DFT results

According to HSE, a neutral iridium monovacancy (next to 12 Ir) in Ir7In (Fm-3m) (simulation box of 32 atoms) has a DOS within ~0.4 eV of EF of 0.497 states/eV per atom. At the LDA level, In5N2P2Sb (I-4m2) (remark: doubtful) shows a DOS within ~0.2 eV of EF of 0.142 states/eV per atom. According to GGA-PBEsol, Bi3SbO6 (Pc) has a density of 8.845 g/cm^3, an average distance from each atom to its closest neighbor of 2.132 Å, a unit cell dimension a of 5.824 Å, a unit cell dimension b of 7.951 Å, a lattice parameter c of 7.491 Å and a conventional-cell β of 113.9 deg. At the r2SCAN+D3(BJ) level, VMo11 (Immm) shows a DOS within ~0.4 eV of EF of 0.551 states/eV per atom.